Computed values

At the PBE+D2 level, BSb [P-6m2] shows a lowest zone-center optical phonon frequency (negative if imaginary) of -182.6 1/cm.

Experimentally, LaAlO3 (rhombohedral perovskite, R-3c) at ambient pressure has a density of 6.51 g/cm³. At the PBEsol level, LaAlO3 [Imma] (under 1.5 GPa) shows an a-axis length of 5.325 Å, a b lattice parameter of 7.520 Å, a c-axis lattice parameter of 5.349 Å, a density of 6.633 g/cm3, an average distance from each atom to its closest neighbor of 2.006 Å and a shortest Al–neighbor distance in the first coordination shell of 1.894 Å.

In the lab, Ni (fcc, Fm-3m) shows an ordered moment of 0.6 μB (for Ni, 0 K, neutron diffraction). At the PBEsol level, hcp Ni [P63/mmc] shows a D(E) averaged from about 0.2 eV below to about 0.2 eV above EF of 1.987 states/eV per atom, a spin polarization near the Fermi level of -82.92 %, a highest spin moment of any atom of 0.643 μ_B and an energy relative to bcc of -76.16 meV atom⁻¹.

According to LDA, Li2BiVO6 [P4/m] has an atomic volume of 10.8 Å^3/atom.

At the SevenNet-l3i5 (machine-learned potential) level, LiInO2 [Cmmm] (remark: without LO-TO splitting) shows a highest optical phonon frequency at Γ of 528 1/cm.

At the PBE level, a two-dimensional structure of HfZrSiGeTe8 (uniaxially strained by +2% along a shortest lattice vector) shows an a-axis length of 4.086 Å, a b lattice parameter of 11.01 Å, an average distance from each atom to its closest neighbor of 2.732 Å, a z_max − z_min of the atomic positions of 7.366 Å, a shortest Te–neighbor distance in the first coordination shell of 2.639 Å and a largest Te–ligand distance in the first coordination shell of 3.019 Å.

According to HSE06@PBE, SrZrO3 [Imma] (-2.4% biaxial strain in the (001) plane) has a theoretical direct band gap of 5.492 eV.

According to LDA, ordered HgS0.5Se0.5 [R3m] has an atomic volume of 26.5 Å^3/atom.

Experiment gives TiO2 (P42/mnm) a band gap of 3.0 eV (rutile, direct). According to PW91, rutile TiO2 [P42/mnm] has a theoretical Eg of 1.84 eV.

In the lab, unstrained MnPd (P4/mmm) shows an ordered moment of 4.4 μB (for Mn, neutron diffraction). According to LDA (VWN), B2 MnPd [Pm-3m] (uniaxial strain ε = +1% along [001]) has a highest spin moment of any atom of 3.674 μ_B.

According to r2SCAN, Sc2InGaO6 [R3] (+1.5% biaxial strain parallel to (0001), zero out-of-plane strain) (remark: doubtful) has a harmonic average of the effective mass of holes over crystal directions of 2.427 m0.

At the PET-OMat-S (machine-learned potential) level, cubic SrSi2 ((111) biaxial strain, ε = -1.5%) shows a lowest zone-center optical phonon frequency (negative if imaginary) of 81.39 1/cm.